DFT results

Nb$_\text{Ta}$ (q = 0) (3-fold site) in ordered Ta$_{0.5}$Nb$_{0.5}$C (P31m) (simulation box of 36 atoms) was studied in r2SCAN meta-GGA, where its density of states within about 0.4 eV of the Fermi level equals 0.463 states/eV per atom.
A neutral Sb vacancy (site 1 of 2) in In3NPSb (Cm) (36-atom cell) was studied in HSE06 hybrid DFT, where its density of states within about 0.4 eV of the Fermi level equals 0.074 states/eV per atom.
O$_\text{i}$ (q = 0) in intermetallic BaCuGa$_3$ (I4mm) (simulation box of 25 atoms) was studied in HSE12s, where its density of states within about 0.4 eV of the Fermi level equals 0.356 states/eV per atom.
Within MGGAC, intermetallic MgPd$_3$In$_3$ (R-3m) is found to have a density of states within about 0.4 eV of the Fermi level of 0.386 states/eV per atom.